DFT results

| Crystal | Case | Theory | Result |
|---|---|---|---|
| clean AlN(10-10) | reaction PH3(g) → PH2* + H* (dissociative adsorption; PH2 goes to the Al atom and H to the N atom) at two top atoms that face each other across a trough (bare Al and bare N), 1.23 nm² cell | r²SCAN+rVV10 | saddle-point distance R(P···Al) of the bond formed in the reaction 2.44 Å; saddle-point distance R(H···N) of the bond formed in the reaction 1.67 Å; TS bond length of the scissile P-H bond 1.52 Å; saddle-point imaginary-mode frequency (lower bound) 549 cm-1 |
| AlSb(110) clean surface | reaction PH3(g) → PH2* + H* (dissociative adsorption; PH2 goes to the Al atom and H to the Sb atom) at two bonded surface atoms (bare Al and bare Sb), surface supercell of 1.61 nm² | r²SCAN+rVV10 | TS distance between the P and Al atoms that become bonded 2.43 Å; TS distance between the H and Sb atoms that become bonded 2.03 Å; TS bond length of the P–H bond that is cleaved 2.01 Å; lower bound on the imaginary mode frequency at the first-order saddle point 570 cm-1 |